Simulation summary

| crystal | symmetry | theory | average energy of a set of vacancies [eV] |
|---|---|---|---|
| tetragonal Sr$_{8}$PtBi$_{5}$ | No. 82 | r2SCAN+rVV10 | 0.87 |
| Zr3Ni | Cmcm | r²SCAN | 1.88 |
| Zr5Sn4 | P63/mcm | r²SCAN | 1.08 |
| Sc8Co12ZnSi3 | P-3m1 | r²SCAN | 1.85 |
| tetragonal Zr$_{2}$TiMoSi$_{2}$ | No. 115 | r²SCAN | 3.14 |
| Nb3GaSi5 | C2 | r²SCAN | 2.81 |
| tetragonal Cs$_{2}$Ba$_{4}$CuZn$_{4}$Si$_{29}$ | No. 82 | r²SCAN | 2.11 |
| Zr3Mn2Ge3 | Cmcm | r²SCAN | 1.64 |
| orthorhombic Y$_{2}$Cu$_{5}$Be$_{2}$Al$_{3}$ | No. 59 | r²SCAN | 1.74 |
| rhombohedral ZrAl | No. 166 | r²SCAN | 1.99 |
| orthorhombic ScNiSi$_{2}$ | No. 63 | r2SCAN+rVV10 | 1.72 |
| CaAlSi | I41md | r²SCAN | 1.40 |
| rhombohedral Ba$_{4}$Ag$_{3}$Si$_{20}$ | No. 161 | r²SCAN | 1.66 |
| monoclinic Zr$_{4}$CuAl$_{7}$ | No. 10 | r²SCAN | 2.18 |
| tetragonal TiV$_{2}$Tc$_{2}$ | No. 123 | r²SCAN | 2.95 |
| hexagonal TiBe$_{3}$ | No. 194 | r²SCAN | 1.90 |